Calculated properties

According to TASK, AuGaTe2 in Ibam, No. 72 has a directionally averaged hole effective mass (harmonic mean) of 0.357 mₑ.

At the HSE level, a (110)-oriented K2MnHgCl6 surface in P-1, No. 2 (7.2 Å film) (remark: not the ground state) shows a max. atomic spin moment ms of 4.470 μB.

At the GGA-PBEsol level, Sc2AlSi2 in P4/mbm, No. 127 shows a mean density of states in a window of roughly ±0.4 eV centred on EF of 0.380 states/eV per atom.

According to BEEF-vdW, Fr2Ni3Te4 in Fmmm, No. 69 (remark: doubtful) has an average electron effective mass of 0.75 mₑ.

At the GGA-PBEsol level, Ag2Zn8Ga in C2/m, No. 12 shows a mean density of states in a window of roughly ±0.4 eV centred on EF of 0.277 states/eV per atom.

According to rVV10, an isolated sheet of Sb2S3 in P2_1/c, No. 14 (1 layer) (remark: doubtful: it relaxed to a cell whose proportions differ from the given one's by over 8%) has a calculated direct band gap of 1.692 eV. Experimentally, bulk Sb2S3 (Pnma) has a smallest direct gap of 1.72 eV (single crystal, direct, optical absorption).

At the HSE level, Bi substituting for Pb (site 2 of 2) in Pb4CdTe5 in C2/m (1 in 12) (remark: doubtful: it includes the strain energy of another functional's geometry) shows an energy of substitution of 0.99 eV.

According to r²SCAN, a (10-10)-oriented La2PdAl6 surface in P-3m1, No. 164 (21.0 Å film) has a mean NN distance of 2.712 Å, a geometric slab thickness excluding atomic radii of 19.35 Å and a smallest interatomic separation of 2.523 Å.

According to vdW-DF2, a (10-10)-oriented Mg3Y3PdCu2 surface in P-62m, No. 189 (6.4 Å film) (remark: doubtful: it includes the strain energy of another functional's geometry) has a surface energy γ of 1.17 J/m^2.

According to GGA-PBEsol, Sc2ZrNiCu2AlGa2 in Amm2, No. 38 has a heat of formation of -0.56 eV/atom.

At the HSE level, a (110)-oriented Ba4CaAg surface in P4/mmm, No. 123 (8.7 Å film) shows a mean density of states in a window of roughly ±0.2 eV centred on EF of 1.163 states/eV per atom.

At the AM05 level, a neutral Ti vacancy (site 1 of 3) in Ti5Ru6Al in Immm (24-atom cell, from the pure elements) (remark: doubtful: it includes the strain energy of another functional's geometry) shows an energy of formation of 5.36 eV.